We ran DFT-r2SCAN on the CaCuIn$_2$(001) surface (Cmcm) (terminated by In over In) and found that its work function is 4.1 eV.

When the YIr$_2$B$_2$(010) surface (Fddd) (terminated by B over YIr$_2$) is calculated with DFT-r2SCAN, the work function is 4.5 eV.

We ran DFT-r2SCAN on the Y$_{11}$In$_6$Ge$_4$(001) surface (I4/mmm) (terminated by Ge over YIn$_4$) and found that its work function is 3.7 eV.

We ran DFT-r2SCAN on the (101) surface of BeZnSn2As4 (I-4) (ending in half a plane of Zn over As) and found that its work function is 4.9 eV.

When the B20 PtAl(111) surface (terminated by 3 Al over 3 Pt) is calculated with DFT-r2SCAN, the work function is 4.5 eV.

We ran DFT-r2SCAN on the (021) surface of Ti4GaC2 (Cmcm) (ending in Ti over C) and found that its work function is 3.1 eV.

When the Sc$_2$AuGa$_2$(110) surface (P4/mbm) (terminated by a half layer of Sc over Ga) is calculated with DFT-r2SCAN, the work function is 3.7 eV.

We ran DFT-r2SCAN on the (10-11) surface of La2PtAl6Si4 (R-3m) (ending in La over Al) and found that its work function is 3.5 eV.

When the (111) surface of PrNi4Cd (F-43m) (ending in half a plane of Cd over Ni) is calculated with DFT-r2SCAN, the work function is 3.8 eV.

When the titanium arsenide(10$\bar{1}$1) surface (P6$_3$/mmc) (terminated by As over Ti and As) is calculated with DFT-r2SCAN, the work function is 4.4 eV.

When the HfFe$_4$Al$_8$(101) surface (I4/mmm) (terminated by HfFe$_2$Al$_2$ over Al) is calculated with DFT-r2SCAN, the work function is 4.3 eV.

When the Co$_3$GaGe$_2$(0001) surface (P6/mmm) (terminated by Co$_3$Ga over 2 Ge) is calculated with DFT-r2SCAN, the work function is 4.9 eV.

When the L12 FePt$_3$(111) surface (terminated by FePt$_3$ over FePt$_3$) is calculated with DFT-r2SCAN, the work function is 5.3 eV.

We ran r2SCAN+rVV10 on the cadmium polonide(111) surface (F$\bar{4}$3m) (terminated by Po over Cd) and found that its work function is 5.9 eV.

We ran DFT-r2SCAN on the NiPt$_2$O$_6$(0001) surface (P$\bar{3}$1m) (terminated by 3 O over 2 Pt) and found that its work function is 7.8 eV.

We ran DFT-r2SCAN on the (111) surface of NiCo2S4 (Fd-3m) (ending in Ni over 3 S) and found that its work function is 5.5 eV.